Formula & Space group & Functional & Result \\
\hline
PbTe4Tl2Zr & C2/c & r2SCAN+rVV10 & electrons per atom (filled shells, Tl 6s) 1.9; band centre from the valence band top (filled shells, Tl 6s) -5.57 eV; electrons per atom (filled shells, Tl 6p) 1.1; electrons per atom (filled shells, Pb 6s) 1.9; band centre from the valence band top (filled shells, Pb 6s) -8.21 eV; electrons per atom (filled shells, Pb 6p) 1.8 \\
HfIrPdSc & F-43m & DFT-r2SCAN & electrons per atom (filled shells, Sc 3d) 1.8; band centre from the Fermi level (filled shells, Sc 3d) -2.98 eV; electrons per atom (filled shells, Hf 5d) 2.9; band centre from the Fermi level (filled shells, Hf 5d) -3.23 eV; electrons per atom (filled shells, Ir 5d) 8.0; band centre from the Fermi level (filled shells, Ir 5d) -3.39 eV \\